Simulation summary

r2SCAN+rVV10 predicts that fcc Co (111) on a trigonal Ge2Sb2Te5 (0001) substrate (remark: this method failed a lab check: work of separation) has a work of separation per unit area of 1.36 J m⁻².
r2SCAN+rVV10 predicts that orthorhombic HfSi (210) on an orthorhombic GeAsSe (001) substrate (remark: this method failed a lab check: work of separation) has a work of separation per unit area of 0.80 J m⁻².